Calculated properties

Compound; Symmetry; System; Theory; Isotropic hyperfine parameter A_iso of ¹⁴N [MHz]; Dipolar hyperfine coupling T of ¹⁴N (A∥ = A_iso + 2T) [MHz]; ¹⁴N quadrupole coupling constant e²qQ/h [MHz]; Spin density integrated over the atom's Voronoi cell [electrons]
w-aluminum nitride; -; Si_{Al}–Mg_{Al}, charge +1, spin 1/2, about C1 symmetry, nucleus: N with 3 Al at 1.90 to 1.91 Å and 1 Mg at 2.24 Å, with the most spin; PBEsol on HSE06 geometries; 8.57; 18.3; 2.85; 0.393
BN (boron nitride); F-43m; Mg_{B}–C_{N}, charge -1, spin 1/2, about C3v symmetry, nucleus: N with 4 B at 1.54 to 1.58 Å, 2.33 Å from the atom with the most spin, mean of 3 alike; DD-PBE0 on HSE06 geometries; 16.0; 3.10; -0.21; 0.052